Computed values

tetragonal Al$_6$TiW in P4/mmm, #123; DFT-PBEsol; formation energy from the elements -0.28 eV atom⁻¹
Ru2Ir in Immm; DFT-PBE; formation energy from the elements 0.00 eV atom⁻¹
c-zirconium oxide; DFT (LDA); formation energy from the elements -3.86 eV atom⁻¹ [measured: ZrO2 (phase not stated): formation enthalpy = -1100.8 kJ/mol (298 K)]
monoclinic Al$_2$Bi$_3$Ga$_2$Sb in Pm, #6; MACE-MPA-0 (machine-learned potential) (remark: doubtful: it relaxed to a cell whose proportions differ from the given one's by over 8%); formation energy from the elements 0.03 eV atom⁻¹
rhombohedral AgCu$_3$Ni$_2$Sn$_2$ in R3m, #160; DFT-PBE; formation energy from the elements 0.02 eV atom⁻¹
rhombohedral Bi$_2$O$_6$SnZn in R3, #146; DFT-PBEsol; formation energy from the elements -1.45 eV atom⁻¹
tetragonal ordered Ge$_{0.5}$Si$_{2.5}$N$_4$ in I-4, #82; DFT (LDA) (remark: doubtful: it includes the strain energy of another functional's geometry); formation energy from the elements -1.15 eV atom⁻¹
cubic silicon diphosphide; PBE+D3; formation energy from the elements -0.20 eV atom⁻¹
cubic erbium arsenide (ErAs) in F-43m, #216; SevenNet-0 (machine-learned potential); formation energy from the elements -1.05 eV atom⁻¹ [measured: ErAs (NaCl structure, Fm-3m): formation enthalpy = -75.6 kcal/mol]
orthorhombic Ge$_4$LuV in F222, #22; DFT-PBEsol; formation energy from the elements -0.29 eV atom⁻¹
monoclinic Ge$_2$IrNi$_3$Si$_2$ in Pm, #6; RPBE (remark: doubtful: it includes the strain energy of another functional's geometry); formation energy from the elements -0.38 eV atom⁻¹
Hf3Zr2O10 in I4/mmm; MACE-MPA-0 (machine-learned potential); formation energy from the elements -3.58 eV atom⁻¹
InGa3Sb3As in Amm2; DFT-PBE; formation energy from the elements -0.14 eV atom⁻¹
trigonal LaLu$_2$O$_6$Y in P-3m1, #164; MACE-MPA-0 (machine-learned potential); formation energy from the elements -3.70 eV atom⁻¹
trigonal ordered Ga$_{0.625}$Al$_{0.375}$Se in P3m1, #156; PET-OMat-S+D3(BJ) (machine-learned potential); formation energy from the elements -0.60 eV atom⁻¹
LiAgMgTe2 in C2/m; DFT-PBE (remark: doubtful: it includes the strain energy of another functional's geometry); formation energy from the elements -0.33 eV atom⁻¹
tetragonal ordered BaHf$_{0.5}$Zr$_{0.5}$O$_3$ in P4/mmm, #123; vdW-DF (remark: doubtful: it includes the strain energy of another functional's geometry); formation energy from the elements -3.60 eV atom⁻¹
orthorhombic AlCoPtTi in Pmmm, #47; LAK (remark: doubtful: it includes the strain energy of another functional's geometry); formation energy from the elements -0.73 eV atom⁻¹
Ga4AlP3As2 in Cm; PET-OMAD-S (machine-learned potential); formation energy from the elements -0.39 eV atom⁻¹
tetragonal I$_6$PbSnTl$_2$ in P4/mmm, #123; PET-MAD-S 1.6 (machine-learned potential); formation energy from the elements -0.70 eV atom⁻¹
Ga4As2N3Sb3 in Cm; DFT (r2SCAN); formation energy from the elements 0.07 eV atom⁻¹
Sr2HfTiO6 in P4/mmm; DFT (r2SCAN); formation energy from the elements -3.52 eV atom⁻¹
orthorhombic MnMoO$_4$ in Cmmm, #65; DFT-PBEsol; formation energy from the elements -1.93 eV atom⁻¹ [measured: MnMoO4 (C2/m): formation enthalpy = -290.7 kcal/mol (298 K)]
rhombohedral Ir$_3$RuSn$_4$ in R3, #146; DFT-PBEsol; formation energy from the elements -0.08 eV atom⁻¹
AsGa2AlSb4 in P-4m2; PET-OMAD-S (machine-learned potential); formation energy from the elements 0.04 eV atom⁻¹
hexagonal MoSn$_2$ in P6$_2$22, #180; DFT-PBE; formation energy from the elements 0.19 eV atom⁻¹
orthorhombic Fe$_3$InRh$_4$ in Pmmm, #47; DFT (LDA) (remark: doubtful: it includes the strain energy of another functional's geometry); formation energy from the elements 0.04 eV atom⁻¹
tetragonal ClLuO$_4$Y$_2$ in P4/mmm, #123; DFT-PBE; formation energy from the elements -3.27 eV atom⁻¹
monoclinic HgMg$_5$ in P2/m, #10; DFT-PBE; formation energy from the elements -0.11 eV atom⁻¹
YInN2 in Cmmm; DFT-PBEsol; formation energy from the elements -0.87 eV atom⁻¹
monoclinic CoIr$_2$Rh in C2/m, #12; SevenNet-l3i5 (machine-learned potential) (remark: not the ground state); formation energy from the elements 0.01 eV atom⁻¹
rhombohedral hafnium orthosilicate (HfSiO$_4$) in R-3m, #166; WC (remark: doubtful: it includes the strain energy of another functional's geometry); formation energy from the elements -2.51 eV atom⁻¹ [measured: HfSiO4 (hafnon (zircon structure), I41/amd): formation enthalpy = -2050.6 kJ/mol (298 K, drop solution calorimetry)]